AlP (R-3m), (0001) surface, 13.2 Å film | PBE | work function φ: 4.37 eV
GaAl2 (C2/c), (001) face, 11.5 Å film | PBEsol (remark: doubtful) | electronic DOS in a window of about ±0.2 eV centered on the Fermi energy: 0.558 states/eV per atom
Li3Au (Fm-3m), Li-site Ga (next to 8 Li), 1 in 24 | PBEsol (remark: doubtful) | lattice constant a: 6.188 Å | ⟨dNN⟩ (dopant site, 8-fold coordination): 2.667 Å
Pt4Ni4Ge3Si5 (Pm) | MACE-MPA-0 (machine-learned potential) | K0: 152 GPa